When tetrakis(dimethylamido)hafnium adsorbed on a full inhibitor layer of 1,2,4-triazole (bound by triazole + OH* → C2H2N3* + H2O; 3.4 per nm²), less one molecule per cell, on amorphous SiO$_{2}$ with 4.1 OH/nm² (1.45 nm² supercell) is calculated with r²SCAN+rVV10 (remark: not checked against measurements; one patch of a glass that a learned potential made; the slab has a lower form), the non-dissociative adsorption energy (negative if bound) is -1.20 eV.